| formula | symmetry | method | result |
|---|---|---|---|
| tetragonal Mn₃Pd₂Au | No. 123 | r²SCAN | maximum spin moment within an atomic sphere 4.15 μ_B |
| orthorhombic LiCmTi₂O₆ | No. 26 | r²SCAN | maximum spin moment within an atomic sphere 6.38 μ_B; average spin splitting in the highest 1 eV of occupied states 0.013 eV; splitting between spin-up and spin-down bands averaged over the bottom 1 eV of empty states 0.012 eV; altermagnetic stabilisation energy, min E_other − min EAM 0.0 meV per magnetic atom |